gas-phase reaction Pd(hfac)2 + H2 → PdH(hfac) + Hhfac, hfac: hexafluoroacetylacetonato by ωB97M(2)//PBE0-D3(BJ) (remark: not checked against measurements) -> 298 K reaction enthalpy 156.9 kJ mol⁻¹
gas-phase reaction Ti(NEtMe)4 + HF → TiF(NEtMe)3 + HNEtMe by PBE0-D3(BJ) (remark: not checked against measurements) -> 298 K reaction enthalpy -112.0 kJ mol⁻¹, entropy of reaction at 298 K and 1 bar 28 J/(mol K)
gas-phase reaction SiH3Me + H2O → SiH3(OH) + CH4 by PBE0-D3(BJ) -> 298 K reaction enthalpy -77.9 kJ mol⁻¹, entropy of reaction at 298 K and 1 bar 0 J/(mol K)
the gas-phase oxidative addition Co(CO)3 + SiH4 → CoH(SiH3)(CO)3 by PBE0-D3(BJ)//ωB97X-D3(BJ) (remark: the same calculation in ωB97M-V missed its lab check on transition metals' reaction enthalpies; the bond is only partly broken in the product) -> ΔHr(T = 298 K) -54.1 kJ mol⁻¹